ZrTi2TaGe2 (P4mm), neutral Ta vacancy, 24-atom cell | r2SCAN | average outward displacement of the defect's nearest neighbors -0.016 Å | maximum change in position of a host atom 0.071 Å
Cd₂Zn₅S₅Te₂ (R3m, #160), neutral vacancy on the S sublattice (V_S) (site 5 of 5), 42-atom cell | HSE06 | average outward displacement of the defect's nearest neighbors 0.070 Å | maximum change in position of a host atom 0.737 Å
HfNb2TiO8 (C2), neutral O vacancy (next to 1 Hf and 2 Nb), 36-atom cell | r2SCAN | average outward displacement of the defect's nearest neighbors -0.036 Å | maximum change in position of a host atom 0.104 Å
Zn2HfO4 (Imma), neutral Hf vacancy, 28-atom cell | r2SCAN | average outward displacement of the defect's nearest neighbors 0.184 Å | maximum change in position of a host atom 0.235 Å
YSc₄In₃N₈ (P2/m, #10), neutral vacancy on the In sublattice (V_In) (site 2 of 2), 32-atom cell | r2SCAN | average outward displacement of the defect's nearest neighbors 0.111 Å | maximum change in position of a host atom 0.122 Å
Y3ScIn4 (P4/mmm), neutral Y vacancy (14-fold site), 32-atom cell | r2SCAN (remark: doubtful: the result may have an error that comes from the set-up or the analysis) | average outward displacement of the defect's nearest neighbors -0.103 Å
FeRhNi2 (P4/mmm), neutral Rh-on-Fe antisite, 32-atom cell | r2SCAN | average outward displacement of the defect's nearest neighbors 0.011 Å | maximum change in position of a host atom 0.037 Å
LiTl₂TiCl₆ (R3̄, #148), neutral vacancy on the Ti sublattice (V_Ti), 40-atom cell | r2SCAN | average outward displacement of the defect's nearest neighbors 0.203 Å | maximum change in position of a host atom 0.541 Å
HfMoGa₆ (P4/mmm, #123), neutral antisite Ga on the Mo sublattice (Ga_Mo), 32-atom cell | r2SCAN | average outward displacement of the defect's nearest neighbors 0.024 Å | maximum change in position of a host atom 0.117 Å
Zr₅Sn₃Si (P6₃/mcm, #193), neutral vacancy on the Sn sublattice (V_Sn), 36-atom cell | r2SCAN | average outward displacement of the defect's nearest neighbors -0.006 Å | maximum change in position of a host atom 0.086 Å
MgTa₃Fe₈ (P3m1, #156), neutral antisite Mg on the Ta sublattice (Mg_Ta) (next to 12 Fe, 1 Mg and 3 Ta), 36-atom cell | PBEsol | average outward displacement of the defect's nearest neighbors -0.002 Å | maximum change in position of a host atom 0.067 Å
HfPt₆Cu (P4/mmm, #123), neutral vacancy on the Hf sublattice (V_Hf), 32-atom cell | r2SCAN | average outward displacement of the defect's nearest neighbors -0.043 Å | maximum change in position of a host atom 0.054 Å
SiSn (Imm2), neutral Si vacancy (site 4 of 5), 30-atom cell | r2SCAN | average outward displacement of the defect's nearest neighbors -0.356 Å | maximum change in position of a host atom 0.518 Å
CoSi₄ (P3₁21, #152), neutral vacancy on the Si sublattice (V_Si) (site 2 of 3), 30-atom cell | r2SCAN | average outward displacement of the defect's nearest neighbors 0.000 Å | maximum change in position of a host atom 0.214 Å
Al₆PAs₃Sb₂ (Pm, #6), neutral vacancy on the As sublattice (V_As) (site 2 of 3), 24-atom cell | r2SCAN | average outward displacement of the defect's nearest neighbors -0.119 Å | maximum change in position of a host atom 0.727 Å
Mg2Pt9Ga (P4/mmm), neutral Pt vacancy (site 3 of 4), 24-atom cell | r2SCAN | average outward displacement of the defect's nearest neighbors -0.015 Å | maximum change in position of a host atom 0.030 Å
HfTaPd₆ (P6₃/mmc, #194), neutral antisite Pd on the Ta sublattice (Pd_Ta), 48-atom cell | r2SCAN | average outward displacement of the defect's nearest neighbors 0.045 Å | maximum change in position of a host atom 0.048 Å
Nb2WReSe8 (Pmm2), neutral Re-on-Nb antisite (site 2 of 2), 24-atom cell | r2SCAN+rVV10 | average outward displacement of the defect's nearest neighbors -0.059 Å | maximum change in position of a host atom 0.062 Å
LaTa2Ir2 (I4/mmm), neutral La vacancy, 25-atom cell | r2SCAN | average outward displacement of the defect's nearest neighbors -0.013 Å | maximum change in position of a host atom 0.086 Å
Ca₅Bi₃O₁₂ (P6̄2m, #189), neutral vacancy on the Ca sublattice (V_Ca) (7-fold site), 40-atom cell | r2SCAN | average outward displacement of the defect's nearest neighbors 0.161 Å | maximum change in position of a host atom 0.227 Å
GaAl3P4 (Amm2), neutral Al vacancy (site 2 of 2), 32-atom cell | r2SCAN | average outward displacement of the defect's nearest neighbors 0.006 Å | maximum change in position of a host atom 0.073 Å
In5AsSb4 (Cm), neutral Sb vacancy (site 2 of 2), 30-atom cell | r2SCAN | average outward displacement of the defect's nearest neighbors -0.310 Å | maximum change in position of a host atom 0.970 Å
MgPd₆Ag₅ (C2/m, #12), neutral vacancy on the Pd sublattice (V_Pd) (next to 7 Ag, 1 Mg and 4 Pd), 36-atom cell | r2SCAN | average outward displacement of the defect's nearest neighbors -0.028 Å | maximum change in position of a host atom 0.064 Å
TiNbW₂N₄ (Pmm2, #25), neutral vacancy on the W sublattice (V_W) (site 1 of 2), 32-atom cell | r2SCAN | average outward displacement of the defect's nearest neighbors 0.078 Å | maximum change in position of a host atom 0.148 Å